DFT results

At the r2SCAN level, Ni3CuAl4 (P4/mmm) shows a B0 of 166 GPa.
At the r2SCAN level, Cu2SrBa3Se4 (P3, trigonal) shows a theoretical bandgap energy of 0.00 eV.
According to r2SCAN, the (001) surface of Ca3ScPS3 (P4/mmm) has a specific surface energy of 0.47 J m⁻².
At the r2SCAN+U+rVV10 level, BiNi2AlO6 (P21/c) shows a D_calc of 7.32 g/cm³, an energy relative to competing phases of 68 meV atom⁻¹ and a density of states at the Fermi level of 0.20 per eV per atom.
According to the RPA on the spins' coupling (on r2SCAN+U's orbitals), CrO(PO4) (Ama2) has an E_AFM − EFM (RPA) of -11 meV per magnetic atom.
According to r2SCAN, eta-Mn3N2 (I4/mmm, tetragonal) has a D_calc of 6.05 g/cm³, an energy relative to competing phases of -57 meV atom⁻¹, a cohesive energy of 4.44 eV atom⁻¹ and a density of states at the Fermi level of 0.28 per eV per atom.
According to r2SCAN+rVV10, LaGeP2 (P-1) has a heat of formation of -0.86 eV atom⁻¹.
At the r2SCAN level, WSr2O4S (P2/c, monoclinic) shows a theoretical bandgap energy of 2.16 eV.
According to r2SCAN, Mn2Co12P7 (P-6) has a largest atom-resolved magnetic moment of 3.91 μB, a volume magnetization μ0M of 0.64 T, a magnitude of the spin polarisation of the Fermi-level density of states of 31 % and an energy of the lowest non-ferromagnetic order relative to the ferromagnetic state of 72 meV per magnetic atom.
At the r2SCAN level, IrFe3Ti2Si2 (Pn-3m, cubic) shows a theoretical bandgap energy of 0.00 eV.
At the r2SCAN+rVV10 level, IrSbTe4 (P63/mmc) shows a volume of 30.6 Å³/atom.
At the r2SCAN level, ZrY2PbO6 (R3, rhombohedral) shows a heat of formation of -3.25 eV atom⁻¹.
At the HSE06 level, MgZrO3 (R3c) shows a theoretical bandgap energy of 6.46 eV.
According to r2SCAN+rVV10, Mn3VTh2 (P63/mmc, hexagonal) has a heat of formation of -0.03 eV atom⁻¹.
At the r2SCAN level, PtRh2Fe6 (P-3m1, trigonal) shows a G-modulus of 79 GPa and a modulus of elasticity in tension of 209 GPa.
At the HSE06 level, BiMnO2F (Cc) shows a theoretical bandgap energy of 3.10 eV.
According to r2SCAN, the (111) surface of Fe2VAl (Fm-3m) (no spin) (remark: may be polar) has a specific surface energy of 3.89 J m⁻².
According to r2SCAN+U, Ni2ScNbO6 (P21) has a magnetization M of 0.00 μ_B/atom.
According to r2SCAN+rVV10, Ta3Sb4 (C2/m) has a D_calc of 10.87 g/cm³, an energy relative to competing phases of 187 meV atom⁻¹, a cohesive energy of 5.20 eV atom⁻¹ and a density of states at the Fermi level of 0.46 per eV per atom.
According to r2SCAN, Sn2CrHf (Cmcm, orthorhombic) has a largest atom-resolved magnetic moment of 3.79 μB, a volume magnetization μ0M of 0.00 T, a magnitude of the spin polarisation of the Fermi-level density of states of 0.00 % and an energy of the lowest non-ferromagnetic order relative to the ferromagnetic state of -70 meV per magnetic atom.
At the r2SCAN+rVV10 level, Zn3O2Te (Cmc21, orthorhombic) shows a magnetization M of 0.00 μ_B/atom.
According to r2SCAN+U, Ba2NiPdO5 (C2/m) has a D_calc of 6.25 g/cm³ and an energy relative to competing phases of 42 meV atom⁻¹.
At the r2SCAN+U level, NiAgRbF6 (F-43m, cubic) shows a theoretical minimum direct band gap of 0.97 eV and a theoretical band gap in the presence of spin-orbit coupling of 0.48 eV.
According to r2SCAN, BaSrHf2N4 (R-3m) has a D_calc of 8.88 g/cm³, an energy relative to competing phases of 111 meV atom⁻¹ and a cohesive energy of 5.95 eV atom⁻¹.